## V5Se4 in I4/m, (110) surface, 19.5 Å film
SevenNet-0 (machine-learned potential) results
surface energy: 0.24 J/m²